At the r2SCAN level, FeCeLi2H8 (P2/m, No. 10) shows a 5d-projected local density of states at the Fermi level per eV per cerium atom of 0.042, a 4f-projected local density of states at the Fermi level per eV per cerium atom of 1.64, a 3d-projected local density of states at the Fermi level per eV per iron atom of 0.22 and a 1s-projected local density of states at the Fermi level per eV per hydrogen atom of 0.002.